First-principles data

compound & symmetry & case & theory & remark & atoms-in-molecules (AIM) charge of one germanium atom 2.7 Å from the defect's center [e] & q_Bader(Ge) averaged over 2 atoms 2.8 Å from the defect center [e] & q_Bader(Ge) averaged over 3 atoms 3.1 Å from the defect center [e] & q_Bader(Ge) averaged over 2 atoms 4.0 Å from the defect center [e] & q_Bader(Ge) averaged over 5 atoms 4.1 Å from the defect center [e] & atoms-in-molecules (AIM) charge of one germanium atom 4.2 Å from the defect's center [e] \\
\hline
diamond-cubic Ge & Fd-3m, #227 & S–vacancy pair (V_Ge–S_Ge), at the measured lattice, charge 0 & r²SCAN & the ground state's spin is unsure & 0.03 & 0.08 & 0.25 & 0.02 & -0.01 & -0.02 \\